Computed values

With transition-state theory on r2SCAN+rVV10, we obtain for tetrakis(dimethylamido)hafnium adsorbed on a full inhibitor layer of acetic acid (bound by AcOH + OH* → C2H3O2* + H2O; 3.4 per nm²), less one molecule per cell, on amorphous SiO2 with 4.1×10¹⁴ OH/cm² (1.45 nm² periodic slab model) (remark: not checked against measurements; one patch of a glass that a learned potential made; the slab has a lower form; with estimated vibrations) a log10 of the rate constant of molecular desorption in s⁻¹ (150 °C) of 11.6.